* ordered Hg0.5Zn0.5As2 (No. 7): r2SCAN+rVV10 crystallographic density D_x 6.30 g/cc, energy above the lowest-energy combination of other phases 43 meV per atom, cohesive energy per atom 2.50 eV per atom